First-principles data

| Crystal | Space group | Method | Result |
|---|---|---|---|
| CaY2Sb2 | P4/mbm | r2SCAN+rVV10 | average Bader volume of Ca 16.0 Å³; average Bader volume of Y 19.5 Å³; average Bader volume of Sb 41.5 Å³ |
| Cu2FeBr6 | C2/c | r2SCAN+U+rVV10 | g(EF) 0.27 per eV per atom |
| HfS | I4₁md | r²SCAN | in-plane electron effective mass m*ab 0.29 m_0; electron effective mass me* along the c direction 0.52 m_0 |
| LiNpMo₂O₈ | C2 | r2SCAN shifted to the HSE06 gap | theoretical onset–gap separation (E_onset − E_gap) 0.05 eV; direct optical absorption onset E_onset at 10 μm⁻¹ 1.81 eV; direct absorption coefficient at 589 nm 15 per μm; ideal PCE at 0.5 μm absorber thickness (direct transitions only) 27.8 % |
| Ba₂IrPdGe | P4/nmm | r²SCAN | E_form -0.59 eV per atom |
| Pt₂CuGe | Fmmm | r²SCAN | intensity reflection coefficient at 450 nm 53 %; intensity reflection coefficient at 550 nm 52 %; intensity reflection coefficient at 633 nm 54 %; intensity reflection coefficient at 650 nm 55 % |
| Sr₂Pt₈P | Amm2 | r²SCAN | g(EF) 0.40 per eV per atom |
| RbKSeO3 | P-3m1 | r2SCAN + SOC | spin splitting ΔEVB 0.00 meV; valence-band spin-splitting constant 0.00 eV Å; conduction-electron spin splitting 0.00 meV; conduction-band spin-splitting constant α 0.00 eV Å |
| C6H16Cl2CuN8O2S2 | P21/c | r2SCAN+rVV10 | E_VBM − E_VBM(opposite spin) 0.00 eV; width of the fully spin-polarized energy window above the CBM 2.81 eV |
| RbTlMgF6 | Imma | r²SCAN | conduction-band density-of-states effective mass 0.89 m_0; CB effective density of states at 300 K 2.1e+19 per cm³; energy separation to the next conduction band 1.53 eV; hole effective mass 4.2 m_0; mh* (DOS) 7.8 m_0; valence-band effective DOS at 300 K 5.4e+20 per cm³ |
| K₂V₃Br₈ | C2/m | r2SCAN+U+rVV10 | energy above the convex hull 41 meV atom⁻¹; volumetric mass density 3.68 g/cm³ |
| Cs(NH₃)₂Te | C2/c | r2SCAN+rVV10 | ε″ (interband, 3 eV) 2.5; ε″ (interband, 5 eV) 3.2 |